crystal  space group  case  functional  remark  work function φ [eV]
LaPtPdIn  -  thin film exposing the (10-10) face, about 8 Å thick, with yttrium in place of the outermost lanthanum  HSE06  -  3.78
YRhAu2(100) surface  I4/mmm  6.0 Å thin film  r2SCAN+SOC  -  4.23
Sc2ZrZn  -  (110) film, about 9 Å thick (on the ordered crystal's own axes), with Y for the outermost Sc  r2SCAN  -  3.44
Ta3W4  I4/mmm  (101) surface, 9.5 Å film  HSE12  -  4.06
CaNiSi3  I4mm  (100) surface, 4.0 Å film  r2SCAN  -  4.17
NbPd  -  thin film exposing the (100) face, ≈9-Å-thick layer with the outermost Nb substituted by V, indices in the ordered crystal's lattice basis  v2-sregTM  doubtful  4.34
SrMgAu(010) surface  Pnma  4.5 Å thin film  BEEF-vdW  -  2.59
AgSn2Bi(100) surface  P21/m  7.9 Å thin film  WC  -  4.07
Ni5Si  Pmmn  (001) surface, 9.8 Å film  MS-PBEl  -  4.26
TiTaNb2N4(110) surface  P4mm  4.3 Å thin film  PBEsol  -  3.17
SrGe2As2  -  neutral Sr monovacancy in a sheet, 35-atom simulation cell  mBEEF  doubtful  5.23
TiCo3Al2(010) surface  Cmmm  18.3 Å thin film  r2SCAN  -  4.58
IrCo5(10-10) surface  P-62m  11.3 Å thin film  HSE06  -  4.34
MnNi3(0001) surface  P63/mmc  8.1 Å thin film  HSE06  -  4.05
ZrTiMoPd(110) surface  F-43m  6.8 Å thin film  HSE06  -  4.36
Ta4Ga2N(010) surface  Pbam  14.7 Å thin film  HSE06  -  4.40